Calculations on monoclinic SrTa2Sb2O11 [#8] with HSE06 yield an average volume per atom of 15.5 Å³ per atom. Calculations on orthorhombic CrTe2 [#58] with PBEsol (remark: not the ground state) yield a DOS within ~0.2 eV of E_F of 0.538 states/eV per atom and a largest local spin magnetic moment μ_spin of 2.315 μ_B. With mBEEF, we obtain for orthorhombic HgBe3S3Se [#25] an average volume per atom of 17.5 Å³ per atom. Calculations on monoclinic RhMn3Ag2 [#6] with HSE06 (remark: doubtful) yield an average volume per atom of 16.4 Å³ per atom. With r²SCAN, we obtain for MoRuCo [Amm2] (+0.5% biaxial strain in the (001) plane) a longest Mo bond length in the first coordination shell of 2.868 angstrom and a strain along the (001) plane normal of -0.392 %. With PBEsol+SOC, we obtain for tetragonal FeZn2InN [#123] (remark: not the ground state) a computed energy band gap of 0.00 eV. With PBEsol, we obtain for cubic ZnO2 a median energy of optical transitions of 9.180 eV. Calculations on cubic Fe3Zn [#225] with PBEsol (remark: without LO-TO splitting) yield a highest Γ-point phonon frequency of 289 1/cm. Calculations on rhombohedral AlB4Sb3As2 [#160] (+2.25% uniaxial strain along [11-20]) with MS-B86bl (remark: doubtful: the cells may differ in a second way, such as a distortion that only some of them made, so their differences needn't come from the stated change) yield a DOS within ~0.2 eV of E_F of 0.231 states/eV per atom. With HSE06, we obtain for Pd5AuGe3 [P63/mcm] (at 2.5 GPa) a DOS within ~0.4 eV of E_F of 0.294 states/eV per atom. Calculations on tetragonal NbVRu4Zn2 [#123] (-0.5% uniaxial strain along [110]) with PBEsol yield an average volume per atom of 13.7 Å³ per atom. With r²SCAN, we obtain for ZrCu4Cd [F-43m] (on the lattice of ZrCu4Zn) a compression modulus of 182 GPa.